Computed values

When sphalerite-type GaN with Ca and Nb occupying 16.7% and 8.33% of the cation sublattice, respectively (stress-free, one quasi-random Ga36Ca8Nb4N48 cell) is calculated with r²SCAN+rVV10, the effective coordination number of Ga is 3.9, the mean bond length of Ga is 1.956 Å, the effective coordination number of Nb is 3.9, the mean bond length of Nb is 1.951 Å, the effective coordination number of Ca is 3.9 and the mean bond length of Ca is 2.265 Å.
We ran harmonic transition-state theory on r²SCAN+rVV10//rev-vdW-DF2 on the reaction ZrCp2Cl2* + Al(C2H5)3* → Al(C2H5)3Cl* + ZrCp2Cl* on Al-terminated D023-ZrAl3(110) (remark: the same calculation in rev-vdW-DF2 missed its lab check on barriers) and found that its log10 of the forward rate constant in s⁻¹ (200 °C, per site at unit coverages) is 4.8, its log10 of the forward rate constant in s⁻¹ (300 °C, per site at unit coverages) is 6.3, its log10 of the forward rate constant in s⁻¹ (400 °C, per site at unit coverages) is 7.4 and its log10 of the backward rate constant in s⁻¹ (300 °C, per site at unit coverages) is 6.4.
We ran PBEsol on layered hexagonal Al0.75Sc0.25N, held flat, with Zr substituted on 6.25% of cation sites and 2.08% of cation sites left vacant for charge compensation (clamped to the wurtzite phase's (0001) plane at +2% biaxial strain, one quasi-random Al32Sc12Zr3N48 cell) (remark: not checked against measurements) and found that its energy relative to the wurtzite film is 67.4 meV per formula unit.
When the Zr-C pair (Zr_Hf–C_O) in monoclinic HfO2 (charge +1, spin 1/2, on the O site with 3 Hf at a mean 2.08 Å, about C1 symmetry, nucleus: Zr with 6 O at 2.08 to 2.22 Å and 1 C at 2.14 Å, part of the defect, 2.14 Å from the atom with the most spin) is calculated with HSE06 (remark: the isotropic part is numerically unsure by about 3 MHz; the isotropic part lacks core polarization), the principal ⁹¹Zr hyperfine value (smallest in size) is -0.88 MHz, the principal ⁹¹Zr hyperfine value (middle in size) is -2.60 MHz and the principal ⁹¹Zr hyperfine value (largest in size) is -8.56 MHz.
We ran r²SCAN on mode I cleavage on (111) in HfC in Fm-3m (cut between atomic planes 1.34 Å apart, with Hf outermost on one side and C on the other) (remark: r2SCAN probably overstates the clean faces' magnetism) and found that its largest atomic magnetic moment (at a rigid opening of 0.8 Å) is 0.16 μB, its largest atomic magnetic moment (at a rigid opening of 1.05 Å) is 0.35 μB, its largest atomic magnetic moment (at a rigid opening of 2.6 Å) is 0.90 μB, its largest atomic magnetic moment (at a rigid opening of 3.6 Å) is 0.79 μB and its largest atomic magnetic moment (rigidly separated, far apart) is 0.96 μB.
We ran r²SCAN+rVV10 on Mg-doped antipolar orthorhombic Pbca ZrO2 with 6.25% Mg on the cation sites and 3.12% charge-compensating O vacancies on the O sites (clamped to the polar phase's (001) plane at +2% biaxial strain, in its own lowest orientation, one quasi-random Zr30Mg2O62 cell) and found that its effective coordination number of Mg is 5.6, its mean bond length of Mg is 2.143 Å, its effective coordination number of Zr is 6.6, its mean bond length of Zr is 2.152 Å, its effective coordination number of O is 3.4 and its mean bond length of O is 2.151 Å.
We ran LAK on r²SCAN geometries on an O atom (neighbours Ga at 1.81 Å (which has 4 O), Ga at 1.89 Å (5 O), Ga at 2.00 Å (4 O); 2.4 Å from the defect) at an O vacancy with one H 4.1 Å away (charge +1; as H on metal; the missing O was bonded to 3 Ga; the metals nearest to the vacant site are Ga at 2.2 Å, Ga at 2.6 Å, Ga at 2.9 Å, Ga at 3.1 Å and Ga at 3.1 Å) in amorphous ternary oxide containing indium and gallium in a mole ratio of 1 to 5 (remark: such values missed their lab check; a learned potential made the glass) and found that its quadrupole coupling C_Q of ¹⁷O is 3.56 MHz and its field-gradient asymmetry η is 0.74.
When an individual W atom on the (211) surface of Mo is calculated with transition-state theory on r²SCAN+rVV10 (remark: this method missed its lab check on barriers; the adatom is metastable, as it's lower once it enters or rearranges the surface; the slab's magnetism may be an artefact), the rate per path of hopping in the second easiest direction (25 °C) is 1.3e-34 s⁻¹, the rate per path of hopping in the second easiest direction (100 °C) is 2.3e-25 s⁻¹, the rate per path of hopping in the second easiest direction (250 °C) is 8.4e-15 s⁻¹ and the rate per path of hopping in the second easiest direction (400 °C) is 6e-09 s⁻¹.
We ran r²SCAN on PBEsol geometries on randomly distributed F interstitials in Ta in Im-3m (6.0 per 100 lattice sites) and found that its density of states at the Fermi level is 0.96 states/(eV atom).
When gaseous ZnMe(OtBu) (name: (tert-butoxo)(methyl)zinc) is calculated with binary-encounter-Bethe (BEB) theory on G0W0 levels//ωB97X-D3(BJ) (remark: this method missed its lab check), the peak total electron-impact ionization cross section is 19.4 Å².
When an O atom (bonded to 1 Hf at 2.07 Å and 3 Ti at 2.09 to 2.34 Å; 2.9 Å from the defect's centre; 1.3 Å outside the electrode's outer plane that the polarization points towards) at Cl on N's site (0.9 Å into the electrode from the electrode's outer plane that the polarization points towards) in a stack of orthorhombic-phase Hf0.5Zr0.5O2 with TiN(111) top and bottom electrodes and 5.6 O atoms added per nm² is calculated with PBEsol ΔSCF on r²SCAN geometries (remark: atoms' shifts narrowly missed their lab check; one small model of the interface; the oxide has a head-to-head domain wall), the core-level O 1s binding-energy shift (relative to the same atom without the defect) is -0.20 eV, the initial-state part of the O 1s shift (relative to the same atom without the defect) is -0.14 eV and the final-state (screening) part of the O 1s shift (relative to the same atom without the defect) is -0.06 eV.
When MoO2(a) → MoO(a) + O(a) on the Si-terminated (110) face of Mo5Si3 is calculated with r²SCAN+rVV10//rev-vdW-DF2 (remark: the same calculation in rev-vdW-DF2 missed its lab check; the saddle has no imaginary mode on a rigid slab), the activation barrier from the adsorbed reactant is 0.36 eV.
When an ordered monolayer of the alcohol C4H10O (R-OH → RO* + ½ H2, R = butyl) on bare Ag(111) is calculated with rev-vdW-DF2 (remark: not checked against measurements; a small difference, which magnifies errors), the reaction energy per added molecule (on going from 3.97 to 4.63 per nm², negative if favourable) is -0.1 eV and the reaction energy per added molecule (on going from 4.63 to 5.56 per nm², negative if favourable) is 0.2 eV.
When an ordered monolayer of the alcohol C4H10O (R-OH → RO* + H*, R = butyl, H* on a surface anion) on adsorbate-free α-Al2O3(1-102) (4.11 molecules per nm², 1 per cell) is calculated with rev-vdW-DF2 (remark: not checked against measurements), the reaction energy per molecule (from the uncoated surface and the gas, negative if favourable) is -2.06 eV and the reaction energy per area (from the uncoated surface and the gas, negative if favourable) is -8.5 eV/nm².
When the vacancy-S pair (V_O–S_O) in monoclinic Ga2O3 (charge +1, spin 1/2, on the O site with 3 Ga at a mean 1.91 Å and the O site with 3 Ga at a mean 1.91 Å, about C1 symmetry, nucleus: O with 3 Ga at 1.84 to 1.95 Å, 1.85 Å from the atom with the most spin) is calculated with DD-PBE0 on HSE06 geometries (remark: this charge is never the stable one), the isotropic ¹⁷O hyperfine coupling a is -31.2 MHz, the axial ¹⁷O hyperfine coupling b (A∥ = a + 2b) is -6.98 MHz, the quadrupole coupling eQVzz/h of ¹⁷O is 6.63 MHz and the net spin on the atom (in its Voronoi cell) is 0.042 electrons.
We ran r²SCAN on hydrogen-occupied oxygen vacancy (one H) in a-Ga-Sn-Zn-O, metal atomic ratio Ga:Sn:Zn = 1:2:4 (remark: a learned potential made the glass; not checked against measurements; the RPA puts such levels lower in energy; some of its traps are shallow in r2SCAN, and may ionise in a larger cell; at some sites another trap is over 1 eV lower) and found that its standard deviation over sites of the transition level (+1/-1) is 0.19 eV and its standard deviation over sites of the transition level (+1/-1, after any downhill hop at each charge) is 0.27 eV.
We ran optB88-vdW on rev-vdW-DF2 geometries on an ordered monolayer of the carboxylic acid C7H6O2 (R-COOH → RCOO* + ½ H2, R = phenyl) on (110) face of bare niobium (5.21 molecules per nm², 2 per cell) (remark: this kind of calculation missed its lab check; such changes were mostly too negative; noisy by about 0.05 eV; a carboxylate has bent over, and binds through its carbon too) and found that its change in work function on coating is -0.99 eV.
We ran DLPNO-CCSD(T)/CBS//B3LYP-D4 plus ωB97M-V/SMD solvation on aqueous-phase Si–N bond cleavage by H2O in the silicon nitride model cluster Si(NH2)3-NH2 (no further explicit waters, etchant at 1 mol/L, an alternative to the lowest path found, associative path) (remark: this method missed its lab check; ωB97M-V's Si-N barriers are far below those from measured etch rates) and found that its Gibbs energy barrier at 25 °C (largest rise from the reactants or any minimum reached first) is 103.7 kJ/mol.
When a near-interface Si dangling bond with three Si back-bonds at HfO2/Si(001) (0.7 Å into the Si from interface 2, the lower (001) face of Si against HfO2, total charge 0, reaction: Si-Cl + H2O → Si-OH + HCl) is calculated with RPBE (remark: one path at one site in one model; an end point may not be fully relaxed; more than one step, with one saddle converged; the path dips below its end; not checked against measurements), the reverse barrier is 1.17 eV.
When He trapped at a vacancy of Ru in Ru2Al3 in I4/mmm (He next to 9 Al and 5 Ru) is calculated with r²SCAN, the vibrational energy ħω of He in the fixed host (lowest of three modes) is 48 meV, the vibrational energy ħω of He in the fixed host (middle of three modes) is 61 meV and the vibrational energy ħω of He in the fixed host (highest of three modes) is 61 meV.
When the Y-F pair (Y_Hf–F_O) in zircon-type HfSiO4 (charge -1, spin 1/2, about Cs symmetry, nucleus: O with 1 Si at 1.64 Å and 2 Hf at 2.08 to 2.28 Å, 1.64 Å from the atom with the most spin, mean of 2 alike) is calculated with HSE06 (remark: this charge is never the stable one), the net p spin on the atom (in its PAW sphere) is 0.037 electrons.
When Ni occupying the Al sublattice at the Σ9 (221)[1-10] symmetric tilt boundary of CsCl-structured RuAl (3.75 solute atoms per nm²) is calculated with PBEsol + Landauer transport (remark: the same calculation in r2SCAN missed its lab check on pure metals' clean boundaries; may not be converged), the specific resistance added to the clean boundary's is 0.38 fΩ m², the specific resistance is 1.20 fΩ m², the mean electron reflection probability is 62.3 % and the Landauer conductance per area is 0.5195 ×10¹⁵ S/m².
When Li on Al's site in wurtzite AlN in P63mc (net spin 2 μB at charge 0 and 1 μB at charge -1) is calculated with HISS (remark: such values missed their lab check), the emission width at 0 K (electron capture at charge 0) is 0.60 eV.
We ran r²SCAN+rVV10 on rescaled PBEsol geometries on the (775) surface plane of Co in Fm-3m (unreconstructed, vicinal to (111)) (remark: not checked against measurements) and found that its work function is 4.95 eV. In experiments on Co (fcc, Fm-3m), the work function is 5 eV.